Simulation summary

Compound & Space group & Functional & DMFT-calculated electronic gap of the paramagnet [eV] & Largest instantaneous local magnetic moment along one axis from DMFT [μB] & Maximum single-axis long-lived local moment of the paramagnetic phase from DMFT [μB] \\
\hline
Tc₂FeSi & Fm-3m & PBEsol+DMFT at 600 K with a fixed double counting, paramagnetic & 0.0 & 2.53 & 2.23 \\